DFT results

1. CuAl (space group C2/m, no. 12), randomly located copper vacancy defects (V_Cu), 3.0 per 100 lattice sites, or 6% of the Cu sites, atoms at rest, averaged over directions: PBEsol + Kubo-Greenwood (remark: not checked against measurements) residual resistivity 7.8 μΩ cm, residual resistivity per defect concentration 2.6 μΩ cm per % of sites